[DFT-PBEsol] Na2KPO3S [Cm, No. 8], V_O[0] (site 2 of 2), 32-atom simulation cell, with respect to the elemental phases: defect formation enthalpy ΔHf = 4.62 eV
[PET-OMat-S (machine-learned potential)] Al2Ni3PdZr2 [P3m1, No. 156], V_Zr[0] (next to 6 Al, 7 Ni and 1 Pd), 32-atom simulation cell, with respect to the elemental phases: defect formation enthalpy ΔHf = 4.12 eV